tetragonal Zn₂In₃ in P4/mbm, (101) surface plane, 12.6 Å film
functional: HISS
remark: doubtful: it includes the strain energy of another functional's geometry
specific surface energy: 0.51 J/m2

rhombohedral Zr₄CuC₂N in R3̄m, (112̄0) surface plane, 6.6 Å film
functional: HISS
work function: 2.83 eV

tetragonal Pd₂Cu in I4/mmm
functional: r²SCAN+SOC
average DOS within approximately ±0.2 eV of the Fermi level: 1.079 states/eV per atom
Fermi velocity averaged over the Fermi surface: 3.285 10⁵ m/s

tetragonal Sc₂Rh₄ZnGa in P4/mmm, neutral V_Ga center, 32-atom cell
functional: BEEF-vdW
average DOS within approximately ±0.4 eV of the Fermi level: 0.434 states/eV per atom

HfPdNiAl in P-6m2
functional: LDA
remark: doubtful: it includes the strain energy of another functional's geometry
enthalpy of formation: -0.74 eV per atom

tetragonal MgLa₂InN in P4/mmm, Cd_Mg center, 1 in 6
functional: SevenNet-l3i5 (machine-learned potential)
substitutional energy: 0.38 eV

tetragonal Na₃SbS₄ in P4̄2₁c, (100) surface plane, 10.6 Å film
functional: r²SCAN+D3(BJ)-ATM
CBM depth below vacuum: 3.88 eV

VPd3 in Pm-3m, (111) surface, 11.1 Å film
functional: PBEsol
magnetic moment per atom: 0.24 Bohr magnetons per atom